O_i in amorphous InGaZnO₄ with a low mass density of 4.75 g/cm³, at a site where it rests at charge 0 as a peroxide ion, with O bonded to Ga at 1.84 Å, and O bonded to Zn at 1.90 Å, In at 2.18 Å
functional: DD-PBE0
remark: a learned potential made the glass; not checked against measurements, and a related check on crystals missed; a single hole may be bound too weakly; one site in one model
U_eff: -0.79 eV

amorphous SiO₂ with 4.1×10¹⁴ OH/cm², inhibitor layer of phenol (bound by phenol + OH* → C6H5O* + H2O), A = 1.45 nm² per cell
functional: r2SCAN+rVV10
remark: this method missed its lab check on layers' densities and losses; one patch of a glass that a learned potential made; the slab has a lower form; this layer may not form
ΔE_rxn per added molecule, 0 → 0.7 nm⁻²: -0.29 eV
ΔE_rxn per added molecule, 0.7 → 1.4 nm⁻²: -0.07 eV
ΔE_rxn per added molecule, 1.4 → 2.1 nm⁻²: 0.03 eV
ΔE_rxn per added molecule, 2.1 → 2.8 nm⁻²: -0.23 eV
ΔE_rxn per added molecule, 2.8 → 3.4 nm⁻²: -0.17 eV
ΔE_rxn per added molecule, 3.4 → 4.1 nm⁻²: 0.24 eV